Formula  Case  Functional  Remark  Binding energy offset of the zirconium 3d5/2 photoemission peak from the substrate's own peak [eV]
hydroxylated monoclinic ZrO$_{2}$(001) surface (7.5 bridging OH/nm²)  surface Zr atom (bonded to 6 O, and to N of the adsorbate; 1.0 Å below the adsorbate-free surface's top heavy atom) beside the adsorbed product of the step O-H* + Zr(NEtMe)4 → O-Zr(NEtMe)3* + HNEtMe, coverage 0.93 per nm²  PBEsol ΔSCF on r2SCAN+rVV10 geometries  its lab check passed, but had no case like this; the product may have lower forms; less sure for a transition metal in a compound  -0.08